Within PBEsol, Na substituting for Li in LiCo2O4 (Imma) (1 in 4) is found to have an energy of substitution of 1.43 eV.

Measurements on bulk SiC (3C, F-43m) find a smallest direct gap of 6.0 eV (298 K). Within HSE06@PBE, the (10-10) surface of 2H-SiC (P63mc) (13.4 Å film, hydrogen-capped) is found to have a theoretical min. direct gap of 3.935 eV.

a HInO2(100) slab (No. 31) (thickness t = 6.7 Å) was studied in MACE-MPA-0 (machine-learned potential), where its surface energy σ equals 1.06 J m-2.

a HP3-SiS2(110) slab (thickness t = 10.0 Å) was studied in HSE06@PBE, where its theoretical min. direct gap equals 3.608 eV.

Within PBEsol+D3(BJ), a GeSi3O8(100) slab (No. 65) (thickness t = 9.1 Å) is found to have an ionisation energy of 7.72 eV.

Within PBEsol, the (010) surface of TeO2 (P212121) (7.4 Å film) is found to have an ionisation energy of 5.74 eV.

a SnGeSi4(11-20) slab (No. 156) (4.0 Å layer with hydrogen surface passivation) was studied in HSE06@PBE, where its electron affinity equals 2.72 eV.

Measurements on ZnO (P63mc) find an electron affinity of 4.2 eV (approximate value). Within WC, the (001) surface of rock-salt ZnO (Fm-3m) (10.7 Å film) is found to have an electron affinity of 4.40 eV.